First-principles data

hcp Cu (101̄1), thickness t = 5.9 Å by DFT-LDA (remark: doubtful: it includes the strain energy of another functional's geometry) -> E_surf 1.89 J/m² [lab value: Cu (Fm-3m): mean surface energy = 1.65 J/m²]
SnGeSSe in No. 6, neutral S-site vacancy (next to 2 Ge and 1 Sn), 32-atom supercell, elemental reference states by vdW-DF2 (remark: doubtful: it includes the strain energy of another functional's geometry) -> E_f 2.16 eV
ordered Ge₀.₉Si₀.₁ in No. 160, neutral Ge-site vacancy (site 1 of 9), Si-rich case, periodic cell with 30 atoms by rSCAN (remark: doubtful: it includes the strain energy of another functional's geometry) -> E_f 2.91 eV
Sc3AlInN5 in P2/m by GGA-PBE -> theoretical bandgap 0.97 eV
B₅NP₄ in No. 8, neutral B-site vacancy (site 1 of 5), 30-atom supercell, elemental reference states by PET-OMat-S (machine-learned potential) -> E_f 3.70 eV
CuPt-ordered In₀.₅Ga₀.₅As, substitutional Si impurity at the As site (next to 1 Ga and 3 In), substituted fraction x = 1/14 by GGA-PBEsol -> cell parameter a 4.143 angstrom, cell length c 20.54 angstrom, ⟨dNN⟩ (dopant site, 4-fold coordination) 2.496 angstrom, relative variation of the volume per atom -0.350 %
MgO in Fm-3m, Zn substituting for Mg, 1 in 16 by PBE0@PBE -> theoretical width of the largest electronic gap close to EF 6.987 eV, theoretical HOMO-LUMO energy gap ΔEHL 6.987 eV [lab value: undoped MgO (Fm-3m): band gap = 7.6 eV]
Heusler TiCo₂Sn (1 1 0), thickness t = 6.5 Å by GGA-PBE -> E_surf 1.63 J/m²
Nb2RuPt in P4/mmm, (110) surface, 6.0 Å film by DFT-LDA (remark: doubtful: it includes the strain energy of another functional's geometry) -> E_surf 2.90 J/m²
InGaPAs (112̄0) in No. 156, thickness t = 6.1 Å by HSEsol -> VBM depth below vacuum 5.75 eV
NiPd in R-3m, (11-20) surface, 6.6 Å film by PET-OMat-S (machine-learned potential) -> E_surf 1.73 J/m²
wurtzite-stannite Cu₂CdGeS₄ in No. 31, substitutional Br impurity at the S site (site 2 of 3), 12.5% Br-doped by GGA-PBE (remark: doubtful: the moment doesn't fit the electron count, so bands are partly filled on this k-mesh) -> net μ_spin per cell 0.533 μ_B, largest atomic spin magnetic moment 0.072 μ_B
InGaSSe in No. 160 by PBE+D3(BJ) -> lowest ω_opt(Γ) (< 0 if imaginary) 49.71 cm^-1
Y2Sc3N5 in C2/m, (100) surface, 19.0 Å film by DFT-LDA -> E_vac − E_CBM 2.59 eV
BaCuF4 in Cmc21, neutral F vacancy (site 3 of 4), 24-atom cell, from the pure elements by SevenNet-0 (machine-learned potential) -> E_f 2.52 eV
rock-salt NaCl in Fm-3m, (110) surface, 10.0 Å film by PET-OMat-S (machine-learned potential) -> E_surf 0.32 J/m² [lab value: NaCl (Fm-3m): surface energy = 0.3 J/m² (in air, splitting)]